[r2SCAN on HSE06 geometries] 4H-SiC in P6_3mc, Mg-Si pair (Mg_Si–Si_C), 4H polytype, charge +3, spin 1/2, on the quasi-cubic site of C and the quasi-cubic site of Si, about Cs symmetry, nucleus: Si with 4 C at 1.88 to 1.93 Å, 2.93 Å from the atom with the most spin: net spin on the atom (in its Voronoi cell) = 0.015 electrons
[PBEsol on HSE06 geometries] wurtzite AlN, Sc-vacancy pair (Sc_Al–V_N), charge -1, spin 1, about Cs symmetry, nucleus: Sc with 3 N at 2.11 to 2.16 Å, part of the defect and with the most spin: net spin on the atom (in its Voronoi cell) = 0.630 electrons
[r2SCAN on HSE06 geometries] HfO2 in Pca21, C on O's site next to Sc on Hf's site, charge 0, spin 1/2, on the O site with 3 Hf at a mean 2.10 Å, about C1 symmetry, nucleus: Sc with 6 O at 2.05 to 2.31 Å and 1 C at 2.21 Å, part of the defect, 2.21 Å from the atom with the most spin (remark: this charge is never the stable one; the electron may be partly the host's own): net spin on the atom (in its Voronoi cell) = 0.013 electrons
[DD-PBE0 on HSE06 geometries] HfZrO4 in Pc, Al-Ti pair (Al_Zr–Ti_Hf), polar orthorhombic phase, Hf and Zr in alternate (001) planes, charge 0, spin 1/2, about C1 symmetry, nucleus: Hf with 7 O at 2.00 to 2.31 Å, 2.31 Å from the atom with the most spin (remark: a lower, rearranged state exists): net spin on the atom (in its Voronoi cell) = -0.008 electrons
[r2SCAN on HSE06 geometries] beta-Si3N4 in P6_3/m, C-Ge pair (C_Si–Ge_Si), charge +1, spin 1/2, about C1 symmetry, nucleus: C with 3 N at 1.38 to 1.40 Å, part of the defect, 2.55 Å from the atom with the most spin: net spin on the atom (in its Voronoi cell) = -0.001 electrons
[DD-PBE0 on HSE06 geometries] zircon-type HfSiO4, Al-N pair (Al_Si–N_O), charge +1, spin 1/2, about C1 symmetry, nucleus: Si with 4 O at 1.60 to 1.75 Å, 2.55 Å from the atom with the most spin (remark: this charge is never the stable one): net spin on the atom (in its Voronoi cell) = 0.009 electrons
[r2SCAN on HSE06 geometries] rutile SnO2 in P4_2/mnm, N-N pair (N_O–N_O), charge +2, spin 1, about C1 symmetry, nucleus: Sn with 4 O at 1.94 to 2.08 Å and 2 N at 2.12 to 2.41 Å, 2.12 Å from the atom with the most spin: net spin on the atom (in its Voronoi cell) = 0.028 electrons
[r2SCAN on HSE06 geometries] diamond (C), Mg-Si pair (Mg_C–Si_C), charge -1, spin 1/2, about Cs symmetry, nucleus: Si with 4 C at 1.83 to 1.94 Å and 1 Mg at 2.22 Å, part of the defect, 1.94 Å from the atom with the most spin: net spin on the atom (in its Voronoi cell) = 0.015 electrons
[r2SCAN on HSE06 geometries] wurtzite GaN in P63mc, Mn on Ga's site next to Si on Ga's site, charge +1, spin 2, about Cs symmetry, nucleus: Si with 4 N at 1.75 to 1.79 Å, part of the defect, 3.2 Å from the atom with the most spin: net spin on the atom (in its Voronoi cell) = 0.010 electrons
[PBEsol on HSE06 geometries] anatase TiO2 in I4_1/amd, Cr substitutional on Ti, charge -1, spin 3/2, about D2d symmetry, nucleus: Ti with 6 O at 1.90 to 2.01 Å, 3.01 Å from the atom with the most spin, mean of 4 alike: net spin on the atom (in its Voronoi cell) = 0.019 electrons
[r2SCAN on HSE06 geometries] α-Al2O3 in R-3c, La on Al's site next to Si on Al's site, charge 0, spin 1/2, about C1 symmetry, nucleus: La with 9 O at 2.09 to 2.97 Å, part of the defect, 2.94 Å from the atom with the most spin (remark: this charge is never the stable one): net spin on the atom (in its Voronoi cell) = 0.038 electrons
[r2SCAN on HSE06 geometries] alpha-quartz GeO2, Y-Y pair (Y_Ge–Y_Ge), charge -1, spin 1/2, about C1 symmetry, nucleus: Y with 7 O at 2.09 to 3.01 Å, part of the defect, 4.74 Å from the atom with the most spin (remark: this charge is never the stable one): net spin on the atom (in its Voronoi cell) = 0.002 electrons
[DD-PBE0 on HSE06 geometries] diamond cubic Si in Fd-3m, B on Si's site next to Se on Si's site, charge 0, spin 1/2, about Cs symmetry, nucleus: Si with 3 Si at 2.34 to 2.35 Å and 1 Se at 2.53 Å, with the most spin, mean of 2 alike (remark: probably depends on the cell's size): net spin on the atom (in its Voronoi cell) = 0.104 electrons
[HSE06] hexagonal La2O3 in P-3m1, Mn substitutional on La, charge +1, spin 3/2, about Cs symmetry, nucleus: Mn with 4 O at 1.76 to 1.83 Å, part of the defect and with the most spin (remark: this charge is never the stable one): net spin on the atom (in its Voronoi cell) = 2.811 electrons, net s spin on the atom (in its PAW sphere) = 0.015 electrons, net p spin on the atom (in its PAW sphere) = 0.021 electrons, net d spin on the atom (in its PAW sphere) = 2.751 electrons
[HSE06] diamond-cubic Ge, Pt substitutional, at the measured lattice, charge +1, spin 1/2, about C3v symmetry, nucleus: Ge with 4 Ge at 2.45 Å, 8.05 Å from the atom with the most spin, mean of 3 alike (remark: sensitive to the k-mesh): net spin on the atom (in its Voronoi cell) = 0.007 electrons, net s spin on the atom (in its PAW sphere) = 0.002 electrons, net p spin on the atom (in its PAW sphere) = 0.002 electrons
[r2SCAN on HSE06 geometries] cubic Y2O3 in Ia-3, Bi on Y's site, charge +1, spin 1/2, on the Y site with 6 O at a mean 2.28 Å, about S6 symmetry, nucleus: Y with 6 O at 2.22 to 2.37 Å, 3.55 Å from the atom with the most spin, mean of 6 alike (remark: this charge is never the stable one): net spin on the atom (in its Voronoi cell) = 0.002 electrons